Computed values

zinc-blende GeSi (F-43m), interstitial Au, ordered model, charge +1 | r²SCAN (remark: rough, as an atom is too loosely held to be harmonic) | minimum principal value of the onsite force-constant tensor Φii of the gold atom: 1.6 eV/Å² | on-site force constant of Au along the intermediate principal axis: 10.4 eV/Å² | on-site force constant of Au along the stiffest direction: 10.4 eV/Å²
zinc-blende GaAs (F-43m), Au on Ga's site, neutral, 2 unpaired electrons | HSE06 (remark: rough, as its electronic state depends on the k-points) | minimum principal value of the onsite force-constant tensor Φii of the gold atom: 5.5 eV/Å² | on-site force constant of Au along the intermediate principal axis: 5.5 eV/Å² | on-site force constant of Au along the stiffest direction: 8.3 eV/Å²